Calculated properties

Ti8CN3 (space group No. 10) was studied in PET-MAD-S 1.6 (machine-learned potential), where its enthalpy of formation equals -1.32 eV atom⁻¹.
Within GGA-PBEsol, MnCaLi3As3 (space group No. 148) (remark: doubtful: it includes the strain energy of another functional's geometry) is found to have an enthalpy of formation of -0.54 eV atom⁻¹.
Within PET-OMat-S (machine-learned potential), ordered W0.5Mo0.5 (space group No. 40) is found to have an enthalpy of formation of 0.09 eV atom⁻¹.
NiCuV (space group No. 44) was studied in RPBE (remark: doubtful: it includes the strain energy of another functional's geometry), where its enthalpy of formation equals -0.07 eV atom⁻¹.